Lu1 Nb1 O8 Sc1 Ta1 in P2 was studied in DFT-PBE (remark: doubtful), where its mean distance from Lu to its 6 nearest neighbours equals 2.230 Å.